compound & space group & system & functional & remark & calculated band-gap energy [eV] & measured \\
\hline
PdFe & #221 & on the lattice of CoFe & AM05 & - & 0.00 & - \\
marcasite-type RuAs2 & Pnnm & +2.4% biaxial strain in the (001) plane & HSE06@PBE & - & 0.98 & unstrained RuAs2 (Pnnm): optical gap 0.8 eV (300 K, direct, approximate) \\
ordered InSe$_{0.5}$S$_{0.5}$ & #31 & +1.6% biaxial strain in the (001) plane, other dimensions held & HSE06@PBE & - & 1.98 & - \\
MgFeO$_{2}$ & #47 & -0.5% biaxial strain in the (001) plane & LDA & - & 0.00 & - \\
CsTlPb$_{2}$F$_{6}$ & #146 & +1% biaxial strain in the (0001) plane & mBJ & - & 4.96 & - \\
WTaCN & Pm & +4.5% biaxial strain in the (001) plane, other dimensions held & PBEsol & - & 0.00 & - \\
LaYCo$_{4}$Au$_{4}$As$_{4}$ & #6 & +2% uniaxial strain along [100] & PBEsol & - & 0.00 & - \\
BeZnSeTe & #156 & - & PBE & - & 1.20 & - \\
AuFeC2O6 & R-3 & - & LDA & not the ground state & 0.00 & - \\
InBN$_{2}$ & #156 & - & AM05 & - & 0.79 & - \\
TiGe & #216 & on the lattice of SnGe & PW91 & - & 0.42 & - \\
HfPtSe$_{4}$ & #10 & - & mBJ & - & 0.42 & - \\
MoSeTe & #187 & -1.2% biaxial strain in the (0001) plane & GLLB-SC & - & 0.66 & - \\
MnGeS2 & C2/m & on the lattice of MnSnS2 & PBE & - & 0.66 & - \\
Pb$_{2}$TiSnO$_{6}$ & #87 & +1% biaxial strain in the (110) plane & HSE06 & - & 3.32 & - \\
CsRbZrCl$_{6}$ & #216 & +1.6% uniaxial strain along [110], other dimensions held & PW91 & - & 3.64 & - \\